Crystal & System & Method & Remark & Result \\
\hline
H abstraction from CH3CH(CH3)OH* to give CH3C(CH3)OH* and H* on Ru(0001) bearing 1.3 PhEt per nm² & 1.59 nm² cell, PhEt: ethylbenzene & harmonic transition-state theory on optB88-vdW//rev-vdW-DF2 & the same calculation in rev-vdW-DF2 missed its lab check on clean surfaces' barriers; any barrier to entering the layer is left out; may be too fast, as any rise to the separated fragments isn't counted & base-10 logarithm of the reaction probability per incident gas molecule at 300 °C, if not blocked by the layer -3.2 \\
bare monoclinic ZrO2(001) & ordered monolayer of the phosphonic acid C6H7O3P (R-PO(OH)2 → RPO3H* + H*, R = phenyl, H* on a surface anion), 2.48 molecules per nm², 2 per cell & rev-vdW-DF2 & not checked against measurements; the surface may rebuild to a lower form; protons moved, so the layer isn't quite the equation's product; includes a rearrangement of the surface & energy of reaction per attached molecule starting from the unfunctionalised substrate and the gas (negative if downhill) -3.82 eV; monolayer formation energy per unit area from the uncoated surface and the gas (negative if favourable) -9.5 eV/nm² \\